Calculated properties

According to derived from a search for surface states (r²SCAN+rVV10), Ag4CdGe2S7 (Cc) (remark: may differ on a face or cut of like energy; a learned potential puts a cut that couldn't be used 0.13 J/m² lower) has a share of the crystal's semilocal gap that the face keeps of 0.00 %.

According to derived from a search for surface states (r²SCAN+rVV10), MgGa2SnN4 (I-42m) (remark: may differ on a face or cut of like energy) has a share of the crystal's semilocal gap that the face keeps of 74 %.

According to derived from a search for surface states (r²SCAN), half-Heusler ScPtSb (F-43m) (remark: may differ on a face or cut of like energy) has a share of the crystal's semilocal gap that the face keeps of 22 %.

At the derived from a search for surface states (r²SCAN+rVV10) level, CdZn2Se3 (Cc) (remark: may differ on a face or cut of like energy) shows a share of the crystal's semilocal gap that the face keeps of 98 %.

According to derived from a search for surface states (r²SCAN), Ca2ZnN2 (I4/mmm) has a share of the crystal's semilocal gap that the face keeps of 100 %.

According to derived from a search for surface states (r²SCAN+rVV10), Cd8Te7Se (F-43m) has a share of the crystal's semilocal gap that the face keeps of 100 %.

At the derived from a search for surface states (r²SCAN) level, double perovskite La2MgGeO6 (remark: may differ on a face or cut of like energy) shows a share of the crystal's semilocal gap that the face keeps of 78 %.

According to derived from a search for surface states (r²SCAN), Ga3AlP4 (I-42m) (remark: may differ on a face or cut of like energy) has a share of the crystal's semilocal gap that the face keeps of 75 %.

According to derived from a search for surface states (r²SCAN), Al2GeTe (I-42d) (remark: may differ on a face or cut of like energy) has a share of the crystal's semilocal gap that the face keeps of 64 %.

At the derived from a search for surface states (r²SCAN) level, Cu2B2SeS3 (C2) (remark: may differ on a face or cut of like energy) shows a share of the crystal's semilocal gap that the face keeps of 81 %.

According to derived from a search for surface states (r²SCAN), chalcopyrite BeSnAs2 (I-42d) (remark: may differ on a face or cut of like energy) has a share of the crystal's semilocal gap that the face keeps of 57 %.

According to derived from a search for surface states (r²SCAN), Ti4As2O11 (C2/c) has a share of the crystal's semilocal gap that the face keeps of 82 %.

At the derived from a search for surface states (r²SCAN) level, Dy2ScNbO7 (Imma) (remark: the crystal distorts in a learned potential; 4f levels left out) shows a share of the crystal's semilocal gap that the face keeps of 96 %.

At the derived from a search for surface states (r²SCAN+rVV10) level, AgAl3As2Te2 (Cmm2) (remark: may differ on a face or cut of like energy) shows a share of the crystal's semilocal gap that the face keeps of 100 %.

At the derived from a search for surface states (r²SCAN) level, Sr3Ga2O6 (I4/mmm) shows a share of the crystal's semilocal gap that the face keeps of 100 %.

At the derived from a search for surface states (r²SCAN+rVV10) level, HgZn4S5 (R3m) shows a share of the crystal's semilocal gap that the face keeps of 100 %.